Simulation summary

1. Mg2HfZr7Zn2 (space group I4mm): PET-OMat-S (machine-learned potential) K_0 70 GPa
2. CaCu2Ag2 (space group I4/mmm): GGA-PBEsol (ρλ)_ab 13.60 10⁻¹⁶ Ω m², ρ_0 × λ (∥ c) 11.01 10⁻¹⁶ Ω m², Voigt-Reuss-Hill Poisson ratio ν_VRH 0.380, v_L (polycrystal) 3.949 km/s, speed of sound (shear waves, polycrystal) 1.734 km/s, elastic Debye temperature θ_D 221.9 K
3. Mg3CdO4 (space group P4/nmm): GGA-PBEsol K_0 153 GPa
4. monoclinic SnHgLi₂TeSe₃ (space group Cm, monoclinic): r²SCAN+SOC (remark: doubtful: it includes the strain energy of another functional's geometry) heat of formation -0.7 eV/atom
5. rhombohedral tin sesquiselenide (space group R3̄m, rhombohedral), fixed Sn₂Te₃ cell: DFT-LDA (remark: without LO-TO splitting) top zone-centre optical mode 174 cm-1
6. orthorhombic Mn₂CaNAs (space group Cmcm, orthorhombic): GGA-PBEsol largest single-site spin moment (m_max) 1.744 Bohr magnetons
7. H2InI3Br2 (space group P1): rVV10 heat of formation -0.6 eV/atom
8. orthorhombic In₃Cd₂NaBa₆ (space group Immm, orthorhombic), -1% biaxial strain parallel to (010): PET-OMAD-S (machine-learned potential) volume 37 Å³ per atom